Calculated properties

Calculations on the O PKA in HfO2 (monoclinic baddeleyite, a < b < c, β = 99°, PKA coordinated by 4 Hf, 192-atom supercell at 0 K, recoil direction about 3° from [100] and 61° from the direction to a bonded neighbor, impact parameter 1.1 Å to the O atom 2.8 Å ahead, single trajectory at a PKA energy of 42.8 eV) with HSE06 on r2SCAN geometries (remark: not checked against measurements) yield an energy stored in the relaxed damage of 5.73 eV.